Computed values

1. HNp₃S₆ (space group Cmc2₁): r²SCAN charge-current spin polarization P_j 100 %
2. AlN₃Ti₂V₂ (space group P6₃/mmc): r²SCAN bulk modulus B 211 GPa
3. IrO₄Pt (space group I4₁md): r2SCAN shifted to the HSE06 gap static refractive index n(0) 4.23, high-frequency dielectric constant ε_∞ 17.9, index of refraction at 589 nm 1.93, double refraction at long wavelengths 0.359, Δn at 589 nm 0.337, direct absorption onset at α = 1 μm⁻¹ 1.27 eV
4. NbV₄W₅ (space group P4/mmm): r²SCAN small-sphere absorption in water over the 400–700 nm range 11 μm²/μm³, small-sphere absorption in water over the 700–1350 nm range 4.5 μm²/μm³
5. Au₃CuF₉ (space group C222₁): HSE calculated E_g (direct) 1.95 eV, calculated SOC-corrected band gap 1.94 eV
6. Ba₂PdPtSn₄ (space group Amm2): r²SCAN bulk modulus B 56 GPa
7. Ca₅Sb₂ (space group C2/c): r2SCAN+rVV10 volume scaling exponent of the magnetic moment 0.00, bulk modulus 28.7 GPa
8. SrLa2Co3O9 (space group P-1): HSE maximum absolute local magnetic moment on Co (atomic-sphere integration) 2.96 μB, maximum absolute local magnetic moment on O (atomic-sphere integration) 0.17 μB
9. Hg₂O₄Pb (space group C2/m): r2SCAN shifted to the HSE06 gap calculated absorption onset relative to the band gap 0.53 eV, direct absorption onset at α = 10 μm⁻¹ 2.64 eV, linear absorption coefficient (direct transitions, 589 nm) 7.5 per μm, ideal solar cell efficiency for a 0.5 μm thick absorber with direct absorption only 17.7 %
10. GeMg₂S₄ (space group I4̄2m): r²SCAN ratio of bulk modulus to shear modulus 2.43, longitudinal sound velocity v_L 4.78 km/s, transverse speed of sound 2.46 km/s, average sound velocity 2.76 km/s, Θ_D 284 K, amorphous limit of the lattice thermal conductivity 0.65 W/(m·K)
11. MgAu6Sn (space group P4/mmm): r²SCAN volume 18.2 Å^3/atom
12. Ag₅Mg₆Zn (space group P2/m): r²SCAN CIELAB lightness L* 92, a* coordinate in CIELAB color space -2, CIELAB yellow-blue coordinate b* -2, C*_ab 3
13. K4YU3S8 (space group R-3m): r2SCAN+rVV10 average net Bader charge per K atom 0.80 e, average net Bader charge per Y atom 2.01 e, average net Bader charge per U atom 1.92 e, average net Bader charge per S atom -1.37 e
14. Fe₃Nb₂Sn (space group P6₃/mmc): r²SCAN ε_2 at 3 eV excluding the intraband (Drude) term 16, ε_2 at 5 eV excluding the intraband (Drude) term 7.8
15. La2CuSb4 (space group P-4m2): r2SCAN+rVV10 shortest Cu–Sb bond length 2.56 Å, first-neighbor distance r(Sb–Sb) 3.12 Å, shortest La–Cu bond length 3.22 Å
16. Mg3FeAl8Si10O36 (space group C2): r2SCAN+U occupation n_3d per Fe atom 6.2, centroid of the occupied Fe 3d PDOS (E_VBM = 0) -3.22 eV, occupation n_3p per Al atom 0.7, centroid of the occupied Al 3p PDOS (E_VBM = 0) -5.39 eV, occupation n_3p per Si atom 0.9, centroid of the occupied Si 3p PDOS (E_VBM = 0) -6.00 eV
17. C10H10Cl4CuN2S (space group P-1): r2SCAN+rVV10 volume 12.2 Å^3/atom
18. AgBaSe₃Te (space group P2₁/m): r2SCAN+rVV10 occupation n_4d per Ag atom 9.9, centre of gravity of the occupied Ag 4d states with respect to the Fermi energy -3.99 eV, occupation n_5p per Ba atom 6.0, centre of gravity of the occupied Ba 5p states with respect to the Fermi energy -13.38 eV, occupation n_5s per Te atom 1.9, centre of gravity of the occupied Te 5s states with respect to the Fermi energy -11.87 eV
19. Cu₂PSn (space group Pmmn): r²SCAN plasma energy ħω_p 6.27 eV, RMS Fermi velocity 7.62 ×10⁵ m/s, ρ_0 × λ 10.2 ×10⁻¹⁶ Ω m², ω_p,min 5.73 eV, maximum Drude plasma frequency 6.54 eV, ρλ along the most favorable axis 9.33 ×10⁻¹⁶ Ω m²
20. C₁₃H₁₀CrO₅S (space group P1̄): r2SCAN+rVV10 average net Bader charge per Cr atom 1.25 e, average net Bader charge per H atom 0.08 e, average net Bader charge per C atom 0.31 e, average net Bader charge per O atom -1.21 e, average net Bader charge per S atom 0.07 e
21. KMnS₃U (space group Cmcm): r²SCAN occupation n_3p per K atom 6.0, centre of gravity of the occupied K 3p states with respect to the Fermi energy -15.04 eV, occupation n_3d per Mn atom 5.4, centre of gravity of the occupied Mn 3d states with respect to the Fermi energy -3.45 eV, occupation n_6d per U atom 2.3, occupation n_5f per U atom 3.0
22. Al₃EuGa (space group I4mm): r²SCAN mean imaginary part of the interband dielectric function from 800 to 2500 nm 33
23. F₆GaMgRb (space group Imma): r²SCAN calculated E_g (direct) 6.70 eV
24. CuN₄Zr₆ (space group Cmcm): r²SCAN ε_2 at 0.5 eV excluding the intraband (Drude) term 68, ε_2 at 0.75 eV excluding the intraband (Drude) term 45, ε_2 at 1 eV excluding the intraband (Drude) term 34, ε_2 at 1.25 eV excluding the intraband (Drude) term 29, ε_2 at 1.5 eV excluding the intraband (Drude) term 27, ε_2 at 2 eV excluding the intraband (Drude) term 17